crystal  system  theory  remark  result
α-cristobalite SiO$_{2}$(101) surface with 4.9 single silanol groups per nm²  band of the C-C stretch of CH3 bonded to C (mixed with the antisymmetric N-C stretch of CH2 bonded to C and N; the highest in wavenumber of 3 such; one mode per cell) at the reacting site after the step O-H* + SiMe3(NEt2) → O-SiMe2(NEt2)* + CH4, 1.6 nm² cell  r2SCAN+rVV10  the product may have lower forms  average length of the stretching bonds 1.522 angstrom; interatomic force constant along the bond axis, from the Cartesian Hessian 18.3 eV/Å²; fraction of the band's vibrational character from the assigned motion 44 %
a-InGaZnO$_{4}$ terminated by OH at an areal density of 6.9 nm⁻²  band of the Ga-O stretch of OH bonded to Ga (mixed with the bend of OH bonded to two Zn; the lower in wavenumber of 2 such; 2 modes per cell) at the reacting site before the step O-H* + AlMe3 → O-AlMe2* + CH4, 1.2 nm² cell  PBEsol  one small patch, and a learned potential made the glass  average length of the stretching bonds 1.829 angstrom
OH-covered monoclinic HfO$_{2}$($\bar{1}$11) (2.3 terminal OH nm⁻², 2.3 bridging OH nm⁻²)  band of the O-H stretch of OH bonded to Hf (one mode per cell) at the reacting site after the step O-H* + O-Hf(OH)3* → (O)2Hf(OH)2* + H2O (earlier: HfCl4 binds at O-H and loses Cl as HCl, then H2O replaces the grafted group's Cl with OH, releasing HCl (three times)), 1.3 nm² cell  PBEsol  the product may have lower forms  average length of the stretching bonds 0.965 angstrom
clean Si(001)-2×1  band of the Ge-Si stretch of SiH2 bonded to Cl and Ge (one mode per cell) at the reacting site after the step SiH3Cl(g) → SiH2Cl* + H* (at neighbouring atoms of two dimers in one row (bare Si and bare Ge)), 2.4 nm² cell  PBEsol  the product may have lower forms  average length of the stretching bonds 2.372 angstrom